Q: What does PBEsol ΔSCF on r2SCAN+rVV10 geometries give for a C atom (in a molecule with no bond to the surface; bonded to 2 H, O and C) of intact adsorbed EtOH on amorphous SiO₂ with a surface OH density of 4.1 nm⁻² (surface coverage 0.69 nm⁻²) (remark: its lab check passed, but had no case like this; one small patch, and a learned potential made the glass; the surface is metastable, as it has a lower form)?
A: The C 1s binding energy (referenced to the vacuum level of the adsorbate-free surface, calibrated to one measured line) is 292.09 eV.

Q: What does r2SCAN+rVV10 give for ferroelectric orthorhombic (Pca2_1) Hf₀.₅Zr₀.₅O₂(001) sandwiched between short-circuited Si-terminated CoSi₂(001) electrodes (ordered alloy slab spanning 6 cation planes, fluorite-phase CoSi₂ constrained to the film's in-plane lattice, one domain, abrupt interfaces, polarization defined against cubic fluorite) (remark: not checked against measurements; the electrode is strained by up to 5.1%; the film is so thin that its interfaces distort its middle)?
A: The out-of-plane electric field Ez inside the film (negative if antiparallel to P) is -0.7 MV/cm.